Calculated properties

r²SCAN+rVV10 gives the reaction Ru(tmm)(CO)3 → C7H5O3Ru* + H* (by C-H scission; Ru(tmm)(CO)3 = tricarbonyl(trimethylenemethane)ruthenium) at a full inhibitor layer of ethanethiol (bound by EtSH → C2H5S* + ½ H2; 6.3 per nm²) on bare ruthenium(0001) (supercell area of 1.57 nm²) (remark: the inhibitors move aside, over an unknown barrier) a Bader charge of the reacting Ru atom at the transition state of 0.13 e, a Bader charge of the reacting C atom at the transition state of -0.29 e and a Bader charge of the reacting H atom at the transition state of -0.05 e.
r²SCAN+rVV10 gives the reaction Ru(dmbd)(CO)2* + H2 → Ru(dmbd)(CO)(H2)* + CO on OH-terminated amorphous HfO2 (6.7 groups/nm²) bearing Ru(dmbd)(CO)2* formed from Ru(dmbd)(CO)3 by CO elimination (supercell area of 1.19 nm²) (remark: one patch of a glass that a learned potential made; the precursor's own reaction is doubtful; the saddle covers only part of the step) a Bader charge of the reacting Ru atom at the transition state of 0.68 e and a Bader charge of the reacting C atom at the transition state of 1.18 e.